Calculated properties

According to rev-vdW-DF2, the band of the Si-N stretch of NH2 bonded to Si (mixed with the bend of NH bonded to two Si; motion of the slab's own bonds; 2 modes per cell) at the reacting site after the step N-HfCl3* + NH3 → N-HfCl2(NH2)* + HCl (earlier: HfCl4 binds at N-H and loses Cl as HCl) on β-Si₃N₄(0001) with 6.0 NH₂/nm² and 6.0 NH/nm² (1.5 nm² surface cell) (remark: the product may have lower forms) has a mean length of the stretching bonds of 1.751 Å. According to DFT (PBEsol), the band of the Si-O stretch of OH bonded to Si (mixed with the bend of OH bonded to Si; antisymmetric Si-O stretch of OH bonded to Si; 5 modes per cell) at the reacting site before the step Si-O-H* + HfCl4 → Si-O-HfCl3* + HCl (earlier: SiCl4 binds at O-H and loses Cl as HCl, then H2O replaces the grafted group's Cl with OH, releasing HCl (three times)) on (101) surface of α-cristobalite SiO₂ with 4.9 Q³ silanols/nm² (1.6 nm² surface cell) has a mean length of the stretching bonds of 1.640 Å. At the rev-vdW-DF2 level, the band of the symmetric C-H stretch of CH3 bonded to Pt (3 modes per cell) at the reacting site after the step Pt(MeCp)Me3 → C9H15Pt* + H* (Pt(MeCp)Me3 dissociates at a C-H bond of the ring's methyl) on Ru(0001) with a (2×2) O adlayer at quarter-monolayer coverage in hcp hollows (1.0 nm² surface cell) (remark: the product may have lower forms) shows a mean length of the stretching bonds of 1.101 Å. At the rev-vdW-DF2 level, the band of the Hf-O stretch of OH bonded to Hf (one mode per cell) at the reacting site before the step O-H* + O-MoO2Cl* → (O)2MoO2* + HCl (earlier: MoO2Cl2 binds at O-H and loses Cl as HCl) on hydroxyl-terminated monoclinic HfO₂(-111) with 2.3 terminal and 2.3 bridged OH per nm² (1.3 nm² surface cell) (remark: other bonds also changed, which the equation doesn't show) shows a mean length of the stretching bonds of 2.044 Å. At the DFT (PBEsol) level, the band of the Ga-O stretch of O bonded to Ga and Mo (mixed with the Mo-O stretch of O bonded to Ga and Mo; one mode per cell) at the reacting site after the step O-MoO2Cl* + H2O → O-MoO2(OH)* + HCl (earlier: MoO2Cl2 binds at O-H and loses Cl as HCl) on amorphous InGaZnO₄ surface model (OH coverage = 6.9 nm⁻²) (1.2 nm² surface cell) (remark: one small patch, and a learned potential made the glass; the product may have lower forms) shows a mean length of the stretching bonds of 1.841 Å. According to DFT (PBEsol), the band of the C-H stretch of CH3 bonded to N (the lower in wavenumber of 2 such; 2 modes per cell) at the reacting site after the step SiMe3* → SiMe2* + Me* (earlier: SiMe3(NMe2) dissociates at its bond to NMe2) on bare Ir(111) (1.0 nm² cell) (remark: the product may have lower forms) has a mean length of the stretching bonds of 1.122 Å. At the rev-vdW-DF2 level, the band of the C-H stretch of CH bonded to two C and Mo (one mode per cell) at the reacting site before the step C5H5* → C5H4* + H* (earlier: Cp is adsorbed alone) on Mo(110) (clean) (1.1 nm² surface cell) shows a mean length of the stretching bonds of 1.090 Å. According to r2SCAN+rVV10, the band of the antisymmetric Si-C stretch of CH3 bonded to Si (one mode per cell) at the reacting site after the step O-H* + O-SiMe2(NMe2)* → (O)2SiMe2* + HNMe2 (earlier: SiMe2(NMe2)2 binds at O-H and loses NMe2 as HNMe2) on hydroxylated (0001) surface of α-Al₂O₃ at a bridging OH coverage of 15.3 nm⁻² (1.4 nm² surface cell) (remark: the product may have lower forms) has a mean length of the stretching bonds of 1.878 Å, a Cartesian force constant between the bond's two atoms (along the bond) of 14.1 eV/Å² and a share of the named motion in the band of 68 %.